compound	method	work of separation [J m-2]	shortest film–substrate distance [Å]	interfacial dipole shift [eV]
KPrO2(10-14) [R-3m]/Al2O3(11-23) [R-3c] interface	r²SCAN+rVV10	1.97	1.75	-2.21